DFT results

Calculations on In4Ga4(TeO6)3(AsO4)2 (R-3) with r2SCAN+rVV10 yield a cell volume per atom of 11 Å3/atom.